## Fe8 Sc1 Ti3 (R3m)
r2SCAN + SOC results
magnetic anisotropy constant: -0.0079 MJ/m³
magnetic anisotropy energy: -0.0009 meV per magnetic atom

## Mg1 Mn1 Pd14 (P4/mmm)
r2SCAN + SOC results
magnetic anisotropy constant: -0.14 MJ/m³
magnetic anisotropy energy: -0.20 meV per magnetic atom

## Co1 Ga5 Rh4 (P4/mmm)
r2SCAN + SOC results
magnetic anisotropy constant: 0.018 MJ/m³
magnetic anisotropy energy: 0.015 meV per magnetic atom

## La4 Mn1 O1 S6 (P6_3mc)
r2SCAN + SOC results
magnetic anisotropy constant: -0.014 MJ/m³
magnetic anisotropy energy: -0.024 meV per magnetic atom